First-principles data

[PBE0-D3(BJ)//ωB97X-D3(BJ)] reactant complex of the gas-phase reaction MoCp2 + Si(NH2)4 → MoH(NHSi(NH2)3)Cp2, triplet; second reactant: a molecular model of an amino group; surface modeled: silicon nitride (remark: not checked against measurements): ΔH(298 K) relative to separated reactants = -24.6 kJ/mol
[a collision-limit estimate on CCSD(T)//PBE0-D3(BJ)] the gas-phase reaction AlMe2(OSiMe3) → AlMe2 + OSiMe3 (remark: not checked against measurements): upper bound on log10(k∞/s⁻¹) at 200 °C = -45.0, upper bound on log10(k∞/s⁻¹) at 300 °C = -33.8, upper bound on log10(k∞/s⁻¹) at 400 °C = -26.0
[rev-vdW-DF2] CCH2CH2C(ads) → 2 CH2C(ads) on Ir(111): r‡(C–C), breaking bond = 2.67 angstrom, absolute value of the transition-state imaginary frequency, frozen slab = 293 cm⁻¹, net Bader charge on the adsorbate in the activated complex = -0.49 e, ΔZPE‡ (forward) = -0.15 eV
[harmonic transition-state theory on r²SCAN+rVV10//rev-vdW-DF2] SiCl2* → SiCl* + Cl* on Mo(110) already carrying 14.3 × 10¹⁴ Si adatoms/cm², in-plane cell area 1.12 nm² (remark: the same calculation in rev-vdW-DF2 missed its lab check on clean surfaces' barriers): log10 of the site-normalized backward rate constant in s⁻¹ at unit coverages, 300 °C = 4.1, log10 of the fraction of gas-phase collisions with the surface that lead to reaction at 300 °C = 0.0
[B3LYP-D4/C-PCM] water attack on cluster-modeled ZrO2 (Zr(OH)2F-OZr(OH)3) with Zr-O bond rupture in aqueous solution, +3 explicit H2O, pure H2O, hydrolysis (remark: this method missed its lab check; the metal has fewer neighbors than in many solids, so may react far more easily than its film; the metal may hold too few waters; ωB97M-V's barriers on metals are below measured ones; forms with a further bridge, which can be much lower, were left out): G(top) − G(bottom) at 25 °C for the two points that set the ωB97M-V barrier = 53.0 kJ/mol
[ωB97X-D3(BJ)] gaseous IrCl(NH2)⁻, triplet, anion of: amidochloroiridium: Hirshfeld charge of the iridium atom = -0.24 e, Hirshfeld charge of the chlorine atom = -0.47 e, q_Hirshfeld(NH2 ligand) = -0.28 e, Ir Hirshfeld spin population = 1.75, Cl Hirshfeld spin population = 0.07, Hirshfeld spin density on the amido ligand = 0.17
[transition-state theory on r²SCAN+rVV10] GaAs(110), with one OH on each top Ga and one H on each top As, etch step *Ga + *OH + HI(g) → *Ga-I + H2O(g) (HI turning OH into H2O), surface area of 1.35 nm² per cell (remark: not checked against measurements; a higher saddle may lie on the way; the saddle covers only a later part of the step; the surface is metastable, as it has a lower form): log10 of the first-order rate constant for the step from the initial state, in s⁻¹, at 25 °C = 10.4, log10 of the first-order rate constant for the step from the initial state, in s⁻¹, at 250 °C = 11.2, log10 of the first-order rate constant for the step from the initial state, in s⁻¹, at 600 °C = 11.6
[scalar-relativistic CCSD(T)] pair of neutral Sc and Br atoms in vacuum, lowest electronic state found, relative to the separated-atom limit (remark: not checked against measurements): pair interaction energy at an interatomic distance of 1.3 Å = 37.29 eV, pair interaction energy at an interatomic distance of 1.4 Å = 24.08 eV, pair interaction energy at an interatomic distance of 1.5 Å = 14.96 eV, pair interaction energy at an interatomic distance of 1.6 Å = 8.608 eV, pair interaction energy at an interatomic distance of 1.8 Å = 1.135 eV, pair interaction energy at an interatomic distance of 2 Å = -2.274 eV
[harmonic transition-state theory on rev-vdW-DF2] the reaction cyclo[CH2CH2CH2CH2CH2CH]* → cyclo[CH2CH2CH2CH2CHCH]* + H* on Si-terminated C49-TiSi2(021) (axes a < c < b) (remark: this method missed its lab check on barriers): log₁₀ of the forward rate constant kf (s⁻¹) at 200 °C = 0.4, log₁₀ of the forward rate constant kf (s⁻¹) at 300 °C = 2.7, log₁₀ of the forward rate constant kf (s⁻¹) at 400 °C = 4.2, log10 of the site-normalized backward rate constant in s⁻¹ at unit coverages, 300 °C = 4.1
[LAK + Boltzmann transport with a constant relaxation time] C14 CaMg2, r2SCAN-relaxed structure (remark: the same calculation in r2SCAN missed its lab check on Hall coefficients for a constant mean free path): ordinary Hall coefficient for B ∥ a and ωcτ ≪ 1 at 295 K (RH < 0 for electrons) = 3.81 ×10⁻¹⁰ m³/C, low-field ordinary RH (295 K, H ∥ c) = 1.89 ×10⁻¹⁰ m³/C, low-field ordinary Hall constant at 295 K, averaged over field directions (positive if hole-like) = 3.17 ×10⁻¹⁰ m³/C
[transition-state theory on optB88-vdW//r²SCAN+rVV10] Cu2O(100) with 5.6 bridging OH per nm² (a model of copper's native oxide), reaction O-H* + Ru(EtCp)(NC4H4) → O-Ru(EtCp)* + pyrrole (Ru(EtCp)(NC4H4) = (ethylcyclopentadienyl)(pyrrolyl)ruthenium), 1.43 nm² cell, gas at 10 Pa (remark: r2SCAN+rVV10 missed its lab check on sticking probabilities; a higher saddle may lie on the way): Arrhenius activation energy Ea with the adsorbed state as initial state, T = 250 °C = 1.27 eV, log10 of the forward rate constant from the adsorbed state (s⁻¹) at 250 °C = 0.5, log10(k_rev/s⁻¹) at 250 °C = 10.4, log10 of the probability of reaction per gas-surface collision at 250 °C = -6.8
[RPBE on rescaled r²SCAN geometries] Cu (Fm-3m), Cl_Cu–P_Cu defect pair, supercell with 108 lattice sites (remark: not checked against measurements; the two sharing one site, which wasn't tried, may be lower; only an order of magnitude, with no vibrational entropy): log₁₀ K_pair at 100 °C (dilute-limit equilibrium ratio of pair concentration to the product of isolated-solute concentrations, all per host atom) = 3.6, log₁₀ K_pair at 400 °C (dilute-limit equilibrium ratio of pair concentration to the product of isolated-solute concentrations, all per host atom) = 2.5
[DFT (r2SCAN)] amorphous indium gallium zinc oxide with an atomic ratio of In:Ga:Zn = 3:2:1, In atom (with a share of the trapped electrons; neighbours O at 2.16, 2.28, 2.31 and 2.38 Å; nearest metal In at 2.89 Å; 5.52 Å from the defect) at interstitial H (charge -1; as a hydroxyl; nearest metals Ga at 2.3 Å, Zn at 2.5 Å, Ga at 2.6 Å, In at 2.8 Å and In at 2.8 Å) (remark: a learned potential made the glass; metals trap two of the electrons, and in HSE06 such forms are almost never as stable as charge +1; includes a lasting rearrangement of the glass): additional s electron count in the atom's sphere compared with its defect-free value = 0.15
[LAK on r²SCAN geometries] amorphous InGaZnO4 of low density (5.24 g/cm³), Ga atom (bonded to 4 O; 3.16 Å from the defect) at interstitial H (charge -1; as a hydroxyl; nearest metals Ga at 2.4 Å, Zn at 2.8 Å, In at 2.9 Å, Ga at 3.0 Å and Ga at 3.2 Å) (remark: such values missed their lab check; a learned potential made the glass; it may ionize in a larger cell; metals trap two of the electrons, and in HSE06 such forms are almost never as stable as charge +1; includes a lasting rearrangement of the glass): ⁷¹Ga quadrupole coupling constant (C_Q) = 15.4 MHz
[PBEsol on r²SCAN geometries] CdS (P6_3mc), IDB*-type inversion domain boundary on the (10-10) plane, after a lateral shift from the ideal structure, 2% in-plane biaxial compressive strain (remark: not checked against measurements): planar fault energy = 120 mJ/m²
[DFT (r2SCAN)] a-In-Ga-Zn-O (In:Ga:Zn = 2:1:2) containing an O_i defect, charge -1, with O bonded to Zn at 1.98 Å, In at 2.11 Å, In at 2.12 Å, Zn at 2.13 Å (remark: a learned potential made the glass): AIM charge q(O) of that atom = -1.28 e
[ωB97M-V//ωB97X-D3(BJ)] the gas-phase dissociative ionization e⁻ + GeCl3(NHMe) → GeCl3 + NHMe⁺ (rearranged) + 2 e⁻ (remark: not checked against measurements): thermochemical threshold at 0 K = 9.23 eV
[scalar-relativistic ωB97M-V] an isolated pair of neutral He and Co atoms, lowest electronic state found, relative to the separate atoms (remark: not checked against measurements): pair interaction energy at an interatomic distance of 0.25 Å = 759.3 eV, pair interaction energy at an interatomic distance of 0.3 Å = 491.6 eV, pair interaction energy at an interatomic distance of 0.35 Å = 329.5 eV, pair interaction energy at an interatomic distance of 0.4 Å = 228.1 eV, pair interaction energy at an interatomic distance of 0.45 Å = 162.7 eV, pair interaction energy at an interatomic distance of 0.5 Å = 119.2 eV
[hybrid DFT (HSE06)] zinc blende InP, indium self-interstitial, charge +2, spin 1/2, about Td symmetry, nucleus: P with 4 In at 2.55 Å, 10.55 Å from the atom with the most spin, mean of 12 alike: Voronoi atomic spin population ρ = 0.003 electrons, p contribution to the site's PAW-sphere spin magnetisation = 0.002 electrons
[DFT (r2SCAN)] substitutional S on Al sites at the RuAl(110)/TiN(111) interface (Ti-terminated TiN), areal solute density 1/1.64 nm⁻², commensurate 13:21 surface cells, θ = 11.3°, ε(TiN) = 1.7%, -1.2% (remark: this method missed its lab check; an idealized interface, with no sites tried inside the TiN; the conductor would break within itself first): Rice-Wang change in work of separation per solute atom, solute on the RuAl fracture surface (negative if embrittling) = -0.22 eV, ΔW_sep (solute on the RuAl fracture surface) = -0.02 J/m²
[r²SCAN+rVV10 on r²SCAN geometries] pristine Pt(111), one impact of a neutral 6.8 eV Xe atom, incident at 30° from the normal, on a line that passes 0.41 Å from Pt at the top and 0.81 Å from Pt 2.3 Å below the top, slab at 0 K, at the moment of the greatest force on the projectile (remark: not checked against measurements; one trajectory, not a mean): potential energy V (zero for the slab at rest with the projectile far away) = 4.00 eV
[transition-state theory on CCSD(T)//PBE0-D3(BJ)] gas-phase reaction GeCl3(NiPr2) → GeHCl3 + iPrN=CMe2 (remark: not checked against measurements): log10[k∞(200 °C)/s⁻¹] = -17.0, log10[k∞(300 °C)/s⁻¹] = -11.7, log10[k∞(400 °C)/s⁻¹] = -8.0
[DFT (r2SCAN)] interstitial N at the coincidence interface of tetragonal MoSi2(110) with Ta-terminated WC-type TaN(0001), one solute atom per 0.71 nm², matched at 4:9 surface cells, rotated by 0.1°, TaN strained by 2.8% and 2.5% (remark: not checked against measurements; an idealized interface, with no sites tried inside the TaN; the host has moments that may be an artifact; the conductor would break within itself first): free-surface segregation energy from an interstitial site in bulk MoSi2 (negative if bound), solute on the TaN fracture surface = -6.24 eV
[hybrid DFT (HSE06)] rutile SnO2 (P4_2/mnm), interstitial hydrogen atom, q = +1: shortest H–Sn interatomic distance = 2.42 angstrom, spring constant for stretching between hydrogen and the closest tin atom = 2.6 eV/Å², H–O distance (5th to 6th nearest O atoms) = 2.49 angstrom, bond-stretching force constant k between H and its 5th through 6th closest O atoms = -0.5 eV/Å², d(H–Sn) for the 2nd–3rd nearest Sn atoms = 2.58 angstrom, bond-stretching force constant between hydrogen and each of its 2nd to 3rd closest tin atoms = 1.9 eV/Å²
[r²SCAN+rVV10] organosilicate glass (SiCOH) with CH3/Si = 2/3 (Si27C18O45H54 model), reaction Si-O + NH3 → Si-NH2 + H-O of one molecule with one Si-O bond, encounter complex before reaction at one typical 1.61 Å bond, first shell of attacked Si: 4 O, of departing O: 2 Si, angle at O 139° (remark: the glass is a bond-switching model): Si–O distance for the scissile bond (attacked to departing atom) = 1.61 angstrom, distance of the molecule's nitrogen atom from the attacked silicon atom = 4.08 angstrom, d(N_molecule–H_transferred) = 1.02 angstrom, O···H distance (leaving atom to transferred atom) = 4.12 angstrom
[transition-state theory on r²SCAN+rVV10] Si42C10O64 model of amorphous silicon oxycarbide containing 9 at.% carbon and no hydrogen, reaction Si-C + NH3 → Si-NH2 + H-C of one molecule with one Si-C bond, attack at Si with 2 O and 2 C nearest neighbors, breaking a typical 1.89 Å bond to C, which has 4 Si neighbors and bond angles of 84°, 103° and 112° with that bond (remark: not checked against measurements; the glass is a bond-switching model; other bonds change too; includes the molecule's move from another atom, where it may react more easily; no tunnelling or back reaction): log₁₀(k0/s⁻¹) at 25 °C, with the zero-point term absorbed into the prefactor k0 = 15.6, log10 of the first-order rate constant in s⁻¹ at 400 °C for a molecule adjacent to the bond = -8.7, log₁₀(k0/s⁻¹) at 400 °C, with the zero-point term absorbed into the prefactor k0 = 14.1, log10 of the first-order rate constant in s⁻¹ at 900 °C for a molecule adjacent to the bond = 0.6, log₁₀(k0/s⁻¹) at 900 °C, with the zero-point term absorbed into the prefactor k0 = 13.6
[rev-vdW-DF2//r²SCAN+rVV10] Ru(0001) with 1.0×10¹⁴ cm⁻² F adsorbed on the terrace, etch step *RuO + *F → RuOF(g) (the Ru is an adatom, and takes F from the terrace), surface area of 1.01 nm² per cell (remark: not checked against measurements; a structure isn't fully relaxed; its electronic state is in doubt; the open-shell product is less sure): energy change on desorption of the gaseous product = 4.99 eV, desorption energy of the gas-phase product from its most stable adsorbed configuration found = 5.22 eV
[hybrid DFT (HSE06)] in-layer Si interstitial defect in free-standing ML 2H-WSe2 (remark: the same atoms are lower as another defect; not checked against measurements): formation energy when neutral (from diamond-structure Si) = 3.75 eV
[DD-PBE0] O-site Cl in amorphous In-Ga mixed oxide ([In]:[Ga] = 2:1), on a fourfold-coordinated O site with Ga (1.87, 1.89 Å) and In (2.41, 2.47 Å) neighbors in the defect-free host (remark: a learned potential made the glass; not checked against measurements; one site in one model): Ec − ε(+/-) = -0.37 eV
[PBE0-D3(BJ)] gas-phase reaction BiPh3 + HF → BiPh2F + C6H6 (remark: not checked against measurements; the barrier from the reactants' complex may be much higher): one-step barrier height in enthalpy at 298 K with respect to the free reactants = 63.2 kJ/mol, entropic term ΔS‡ of the one-step barrier at 298 K and 1 bar, measured from separated reactants = -143 J/(mol K)
[ωB97M-V//ωB97X-D3(BJ)] gas-phase dissociation dmp⁺ (rearranged) → (CH3)2NCH2CHCH2⁺ + H, parent molecule: 3-dimethylaminopropyl radical (remark: not checked against measurements): D(0 K) = 4.13 eV
[hybrid DFT (HSE06)] rhombohedral MoS2, phosphorus on the molybdenum site, atoms exchanged with reservoirs of the pure elements (remark: a hybrid suits this metal reservoir poorly; not checked against measurements): midgap formation energy = 5.11 eV, preferred defect charge q with the electron chemical potential at mid-gap = -1 e, energy of formation for net charge 0 with the electron chemical potential at the VBM = 5.56 eV, energy of formation for net charge -1 with the electron chemical potential at the VBM = 5.77 eV